DFT results

a single Cu adatom at a close-packed step, with Zn in every second site of its edge, of Cu(100) by RPBE (remark: the same calculation in r2SCAN+rVV10 missed its lab check on barriers; the added element's arrangement is assumed) → activation energy for adatom hopping on the upper terrace 0.510 eV, ledge diffusion barrier, hopping at the foot of the step 0.326 eV, energy barrier for an adatom at the upper step edge to hop down to the lower terrace 0.648 eV, ES barrier for descent by hopping, E_saddle(step) − E_saddle(terrace) 0.207 eV, interlayer diffusion barrier by the exchange (push-out) mechanism, from the upper step edge 0.338 eV, step-edge (Ehrlich–Schwoebel) barrier for interlayer exchange, descent saddle minus terrace saddle -0.103 eV
Mo/Ir(100), single adatom at a close-packed step by RPBE (remark: the same calculation in r2SCAN+rVV10 missed its lab check on barriers) → activation energy for adatom hopping on the upper terrace 1.270 eV, ledge diffusion barrier, hopping at the foot of the step 1.109 eV, energy barrier for an adatom at the upper step edge to hop down to the lower terrace 1.654 eV, ES barrier for descent by hopping, E_saddle(step) − E_saddle(terrace) 0.612 eV, interlayer diffusion barrier by the exchange (push-out) mechanism, from the upper step edge 1.012 eV, step-edge (Ehrlich–Schwoebel) barrier for interlayer exchange, descent saddle minus terrace saddle -0.030 eV